First-principles data

When the rhombohedral zinc metagermanate (0001)/trigonal MgAl2C2(0001) interface is calculated with r2SCAN+rVV10 with HSE06 band edges, the valence band step from MgAl2C2 to ZnGeO3 is -3.51 eV and the conduction band step from MgAl2C2 to ZnGeO3 is -1.57 eV. When NaNiSbO4 [P2/c] is calculated with r2SCAN, the shear modulus is 45 GPa and the modulus of elasticity is 114 GPa. We ran r2SCAN on IrZr on top of amorphous alumina (remark: a learned potential made the glass) and found that its work function of the separated electrode is 3.33 eV and its work of separation with slabs frozen at the interface geometry is 2.97 J/m2. We ran r2SCAN+rVV10 on the cubic iron(111)/hexagonal ruthenium(0001) interface and found that its interfacial work of separation is 4.31 J/m2, its shortest interfacial contact distance is 2.31 Å and its work function difference (Fe minus Ru) is -1.25 eV. When the trigonal magnesium chloride (0001)/tetragonal lanthanum oxyfluoride (101) interface is calculated with r2SCAN+rVV10 with HSE06 band edges, the valence band step from LaOF to MgCl2 is -2.43 eV and the conduction band step from LaOF to MgCl2 is -1.82 eV. In experiments on Mg on ZrO2, the Schottky barrier for electrons is 2.6 eV (ALD film on (100) Si, internal photoemission). When a hexagonal magnesium(0001)/monoclinic zirconia(110) Schottky contact is calculated with r2SCAN+rVV10 with HSE06 band edges (remark: this method failed a lab check: a barrier's change between two metals on one substrate), the φ_Bn is 0.805 eV and the φ_Bp is 4.40 eV. We ran r2SCAN+rVV10 on the 1:2 ordered perovskite barium magnesium niobate (01-11)/trigonal MgAl2C2(0001) interface, fit 2 and found that its interfacial work of separation is 1.87 J/m2, its shortest interfacial contact distance is 1.86 Å and its interface dipole Δ is 0.00578 eV. Experimentally, the interface of Si with GaSe has a valence band offset of 0.74 eV (in size) and a conduction band offset of 0.2 eV (GaSe's edge is the higher, amorphous Si on cleaved GaSe, photoemission). We ran r2SCAN+rVV10 with HSE06 band edges on the gallium selenide (0001) [P6_3/mmc]/cubic silicon(111) interface, fit 2 and found that its valence band step from Si to GaSe is -0.512 eV and its conduction band step from Si to GaSe is 0.166 eV. We ran r2SCAN on tungsten disilicide on top of silicon(111) and found that its γ_int is 1.73 J/m2. We ran r2SCAN+rVV10 on the orthorhombic zirconium monosilicide (010)/tetragonal dititanium nitride (110) interface and found that its shortest interfacial contact distance is 1.99 Å. We ran r2SCAN+rVV10 on the sulvanite-type copper vanadium selenide (110)/tetragonal copper gallium diselenide (110) interface and found that its interfacial work of separation is 0.683 J/m2, its shortest interfacial contact distance is 2.30 Å and its interface dipole Δ is -0.224 eV. We ran r2SCAN on W3Au on amorphous Al2O3 (remark: a learned potential made the glass) and found that its work function of the separated electrode is 4.45 eV and its work of separation with slabs frozen at the interface geometry is 1.42 J/m2.